Simulation summary

Task: estimate the r2SCAN result for α-HfNBr.
Answer: heat of formation -1.9 eV atom⁻¹

Task: estimate the optB86b-vdW result for RhO2H (#31) (no spin).
Answer: V/N 8 Å^3/atom

Task: estimate the PBE result for Ta2MnFe5B2 (P4/mbm).
Answer: theoretical density 10.93 g/cm3, decomposition energy ΔEd (compound minus competing phases) -2 meV per atom, atomization energy per atom 6.11 eV atom⁻¹ and total DOS at the Fermi energy 0.67 per eV per atom

Task: estimate the a learned potential result for Rh3Mn2Ge (#164).
Answer: relative energy of the lowest competing CSP structure (this crystal = 0, both MLIP-relaxed) 15 meV per atom

Task: estimate the PBE result for W2Na2O7 (#12).
Answer: theoretical density 4.66 g/cm3, decomposition energy ΔEd (compound minus competing phases) 29 meV per atom and atomization energy per atom 5.87 eV atom⁻¹

Q: What does G0W0 from r2SCAN give for BeLiPO4 (#33)?
A: The minimum direct band gap Eg (G0W0 on r2SCAN) is 10.36 eV and the offset of the smallest direct gap above the band gap in G0W0 starting from r2SCAN is 0.06 eV.

Q: What does r2SCAN give for Ir2RbGe2 (#139)?
A: The compression modulus is 41 GPa.

Task: estimate the r2SCAN result for KGaSn2Se6 (P1).
Answer: r2SCAN electronic dielectric constant 6.12